First-principles data

When the band of the antisymmetric Si-O stretch of O bonded to two Si and Y (one mode per cell) at the reacting site after the step Y-O-H* + HfCl4 → Y-O-HfCl3* + HCl (earlier: YCp3 binds at O-H and loses Cp as CpH, then H2O replaces the grafted group's Cp with OH, releasing CpH (twice)) on (101) surface of α-cristobalite SiO$_{2}$ with 4.9 Q³ silanols/nm² (cell area 1.6 nm²) is calculated with r²SCAN+rVV10 (remark: such values missed their lab check in r2SCAN+rVV10; one OH had gained or lost an atom beforehand, which the equation doesn't show; the product may have lower forms), the harmonic vibrational frequency is 1046 cm⁻¹ and the harmonic wavenumber after deuteration (H → D) is 1044 cm⁻¹.